crystal & case & functional & result \\
\hline
gaseous Cr(CO)4(N2) & name: tetracarbonyl(dinitrogen)chromium & ωB97M-V without VV10//ωB97X-D3(BJ) & permanent electric dipole moment 3.18 D \\
gaseous Ir(N(CH3)2)(cod) & cod: 1,5-cyclooctadiene & ωB97X-D3(BJ) & magnitude of the dipole moment 0.50 D \\
gaseous GaC8H20NO, the monomer of Ga2(C6H14NO)2(Me)4 (C6H14NO has SMILES CC(C)N([O-])C(C)C) & from the crystal with space group P-1, 1 formula unit per primitive cell, hypothetical packing copied from the Al analogue & rev-vdW-DF2 & dipole moment magnitude 0.75 D; lowest vibrational frequency in the harmonic approximation 31 cm^-1 \\
gaseous Ga(CH3)2F & - & ωB97X-D3(BJ) & magnitude of the dipole moment 2.86 D \\
gaseous W(C2Me2)(CO)5 & name: (2-butyne)pentacarbonyltungsten & ωB97M-V without VV10//ωB97X-D3(BJ) & permanent electric dipole moment 3.68 D \\
gaseous Zn4(C7H14NO2)4(Me)4 (C7H14NO2 has SMILES CC(C)N(C(=O)[O-])C(C)C) & from the crystal with space group P41, 4 formula units per primitive cell & rev-vdW-DF2 & dipole moment magnitude 0.14 D; d_avg(Zn–O) 2.065 Å; d_avg(Zn–C) 1.958 Å \\
gaseous La(C5H4SiMe3)3 (C5H4SiMe3 has SMILES C[Si](C)(C)c1cc[cH-]c1) & from the crystal with space group Pbca, 8 formula units per primitive cell & rev-vdW-DF2 & dipole moment magnitude 1.21 D; d_avg(La–C) 2.838 Å \\
gaseous Mo(OOH)Cl3 & - & ωB97X-D3(BJ) & magnitude of the dipole moment 3.09 D \\
gaseous Mn(CH3O)Cp & - & ωB97X-D3(BJ) & magnitude of the dipole moment 1.24 D \\
gaseous SiF3NH2 & - & ωB97X-D3(BJ) & magnitude of the dipole moment 2.86 D \\
gaseous TaH2(PH2)Cp2 & - & ωB97X-D3(BJ) & magnitude of the dipole moment 5.14 D \\
gaseous WO2(CH3CH(CH3)O)Cl & - & ωB97X-D3(BJ) & magnitude of the dipole moment 4.50 D \\